DFT results

Task: estimate the r²SCAN+rVV10 result for Ba2ZrSeS3 (space group Immm).
Answer: magnetization M 0.0 Bohr magnetons per atom

Q: What does r2SCAN give for TlCrGeS4 (space group P2/m)?
A: The magnetization M is 0.0 Bohr magnetons per atom.

Q: What does r²SCAN+rVV10 give for zirconium diiodide (space group R3m)?
A: The magnetization M is 0.0 Bohr magnetons per atom.

Task: estimate the r²SCAN+rVV10 result for CsZnPS4 (space group P21).
Answer: magnetization M 0.0 Bohr magnetons per atom